Simulation summary

a-Al₂O₃ (7.2 OH/nm²), reaction [CH3O3S]* + MoO2Cl2 → Cl* + [CH3O3S]MoO2Cl at a full inhibitor layer of methanesulfonic acid (bound by MeSO3H + OH* → CH3SO3* + H2O; 3.6 per nm²), less one molecule per cell,, surface cell area 1.11 nm², p = 10 Pa; transition-state theory on ωB97M-V//r2SCAN+rVV10 (remark: not checked against measurements; one patch of a glass that a learned potential made; the slab has a lower form; with estimated vibrations); log10 of the rate constant of the reaction from the adsorbed state in s⁻¹ (400 °C): -0.2
bare W(110) slab, reaction Hf(OtBu)4 → Hf(OtBu)3* + OtBu* (Hf(OtBu)4 = tetrakis(tert-butoxo)hafnium) at a full inhibitor layer of butanethiol (bound by BuSH → C4H9* + S* + ½ H2; 2.7 per nm²), less one molecule per cell,, surface cell area 1.48 nm², p = 10 Pa; transition-state theory on optB88-vdW//r2SCAN+rVV10 (remark: not checked against measurements; from a constrained structure, not a true saddle; the inhibitors move aside, over an unknown barrier; with estimated vibrations); log10 of the rate constant of the reaction from the adsorbed state in s⁻¹ (250 °C): -2.3
β-Si3N4(0001) with 6.0 Si-H and 6.0 NH per nm², reaction N-H* + HfCl4 → N-HfCl3* + HCl, 1.50 nm² cell, gas at 10 Pa; transition-state theory on HSE06-D3(BJ)//r2SCAN+rVV10 (remark: r2SCAN+rVV10 missed its lab check on sticking probabilities; a lower path may exist; with estimated vibrations); log10 of the rate constant of the reaction from the adsorbed state in s⁻¹ (250 °C): -9.2
a-SiO₂ (4.1 OH/nm²), reaction O-H* + Si2Cl6 → O-Si(SiCl3)Cl2* + HCl at a full inhibitor layer of (dimethylamino)trimethylsilane (bound by SiMe3(NMe2) + H* → SiC3H9* + C2H7N; 2.8 per nm²), surface cell area 1.45 nm², p = 10 Pa; transition-state theory on ωB97M-V//r2SCAN+rVV10 (remark: not checked against measurements; one patch of a glass that a learned potential made; the slab has a lower form; with estimated vibrations); log10 of the rate constant of the reaction from the adsorbed state in s⁻¹ (400 °C): -5.9
bare Ru(0001) slab, reaction Ta(NMe2)5 → Ta(NMe2)4* + NMe2* (Ta(NMe2)5 = pentakis(dimethylamido)tantalum) at a full inhibitor layer of aniline (bound by aniline → C6H6N* + ½ H2; 1.9 per nm²), less one molecule per cell,, surface cell area 1.57 nm², p = 10 Pa; transition-state theory on rev-vdW-DF2//r2SCAN+rVV10 (remark: not checked against measurements; an unconfirmed saddle; with estimated vibrations); log10 of the rate constant of the reaction from the adsorbed state in s⁻¹ (250 °C): 2.0
a-HfO₂ (6.7 OH/nm²), reaction O-H* + Hf(NMe2)4 → O-Hf(NMe2)3* + HNMe2 (Hf(NMe2)4 = tetrakis(dimethylamido)hafnium) at a full inhibitor layer of butylphosphonic acid (bound by BuPO3H2 + OH* → PC4H10O3* + H2O; 3.3 per nm²), surface cell area 1.19 nm², p = 10 Pa; transition-state theory on ωB97M-V//r2SCAN+rVV10 (remark: not checked against measurements; from a constrained structure, not a true saddle; one patch of a glass that a learned potential made; with estimated vibrations); log10 of the rate constant of the reaction from the adsorbed state in s⁻¹ (250 °C): -8.8
bare Mo(110), reaction OctPO3H2 → C8H18O3P* + H* (by C-H scission; OctPO3H2 = octylphosphonic acid), 1.54 nm² cell, gas at 10 Pa; transition-state theory on rev-vdW-DF2//r2SCAN+rVV10 (remark: this method missed its lab check on sticking probabilities; crowded by its periodic images; with estimated vibrations); log10 of the rate constant of the reaction from the adsorbed state in s⁻¹ (250 °C): 7.1
a-TiO₂ (4.1 OH/nm²), reaction O-[C3H9Si]* + Ru(EtCp)2 → O-Ru(EtCp)* + [C3H9Si]EtCp (Ru(EtCp)2 = bis(ethylcyclopentadienyl)ruthenium) at a full inhibitor layer of (dimethylamino)trimethylsilane (bound by SiMe3(NMe2) + H* → SiC3H9* + C2H7N; 3.4 per nm²), less one molecule per cell,, surface cell area 1.46 nm², p = 10 Pa; transition-state theory on rev-vdW-DF2//r2SCAN+rVV10 (remark: not checked against measurements; one patch of a glass that a learned potential made; with estimated vibrations); log10 of the rate constant of the reaction from the adsorbed state in s⁻¹ (250 °C): -27.1